First-principles data

When trigonal NaOs₃O₉ [P3̄m1, trigonal] is calculated with GGA-PBEsol, the density ρ is 7.68 g cm⁻³ and the electronic DOS g(EF) is 0.41 per eV per atom.
We ran r²SCAN with independent particles and HSE06's gap, where absorption reaches 1 per μm on tetragonal SnTaNF₄ [P4, tetragonal] (remark: 0.65 eV above the gap) and found that its photon energy at α = 1 × 10⁴ cm⁻¹ is 3.71 eV.
We ran r²SCAN+rVV10 on trigonal Ca₂SnSbI₅ [P3m1, trigonal] and found that its E_form is -1.27 eV atom⁻¹.
When monoclinic Li₆Zr₄S₁₁ [C2/m, monoclinic] is calculated with r2SCAN meta-GGA, the average volume per atom is 18.9 A^3/atom.
When tetragonal LiBaSn₃ [I4mm, tetragonal] is calculated with r2SCAN meta-GGA, the intrinsic (phonon-limited) resistivity along the easy transport direction at room temperature is 25.21 uOhm cm, the maximum-to-minimum directional resistivity ratio is 13.38, the ρph(77 K) from Ziman's formula with r2SCAN is 8.40 uOhm cm, the temperature coefficient of resistivity (TCR) due to electron-phonon scattering at room temperature, calculated with r2SCAN is 0.34 % per K, the r2SCAN Drude scattering time τ at room temperature is 6.3 fs and the r2SCAN plasma frequency is 4.60 eV.
When cubic MgCoRh₂ [Fm3̄m, cubic] is calculated with r2SCAN meta-GGA, the density ρ is 8.72 g cm⁻³, the cohesive energy is 4.54 eV atom⁻¹ and the electronic DOS g(EF) is 0.949 per eV per atom.
When monoclinic Cs₂MoO₂S₂ [C2/c, monoclinic] is calculated with r²SCAN+rVV10, the lowest zone-center optical phonon frequency is 26 cm-1 and the top of the phonon spectrum at Γ with the LO–TO correction applied is 911 cm-1.
When trigonal RbCeNi₂As₂ [P3̄m1, trigonal] is calculated with GGA-PBEsol, the intrinsic resistivity at 300 K is 33.3 uOhm cm.
We ran a learned potential, Reuss's bound at 300 K, on a structure that the potential relaxed and DFT didn't on cubic Ir₃In₃Pb₄ [Im3̄m, cubic] and found that its Reuss bulk modulus at room temperature from a machine-learning interatomic potential is 105.8 GPa.
When montroydite (HgO) is calculated with GGA-PBEsol, the density ρ is 10.94 g cm⁻³. Experiment gives it a density of 11.1 g/cm³ (montroydite, orthorhombic, 277 K).
We ran PBEsol, from the Fermi surface on Ca2YAg3Pb3 [P-6m2] and found that its average unscreened plasma frequency is 3.50 eV.
When cubic Cu₃AlS₄ [P4̄3m, cubic] is calculated with GGA-PBEsol, the ωln is 14.8 meV and the λep⟨(ħω)²⟩ is 182 meV².